At the r²SCAN level, Ba2SrRhO6 [C2/m] shows a Rh–O nearest-neighbor distance of 1.92 Å, a Sr–O nearest-neighbor distance of 2.39 Å and a Ba–O nearest-neighbor distance of 2.73 Å.
At the r2SCAN+rVV10 level, Ba2CdZnSb2F2 [P-4m2] shows a Ba–F nearest-neighbor distance of 2.66 Å, a Cd–Sb nearest-neighbor distance of 2.84 Å and a Zn–Sb nearest-neighbor distance of 2.84 Å.
At the r²SCAN level, Sm5Pt2O12 [C2/m] shows a Pt–O nearest-neighbor distance of 1.98 Å and a Sm–O nearest-neighbor distance of 2.32 Å.
At the r²SCAN level, RhAuIn2 [P4/mmm] shows a Rh–In nearest-neighbor distance of 2.78 Å and an Au–In nearest-neighbor distance of 2.96 Å.